First-principles data

We ran HSE06 on a platinum interstitial in stibnite antimony sulfide in Pnma, #62 and found that its distance from the Pt atom to its nearest neighbour, S (charge +4) is 2.40 Å, its distance from the Pt atom to its nearest neighbour, S (charge +2) is 2.34 Å, its distance from the Pt atom to its nearest neighbour, S (charge 0) is 2.20 Å and its distance from the Pt atom to its nearest neighbour, S (charge -2) is 2.41 Å.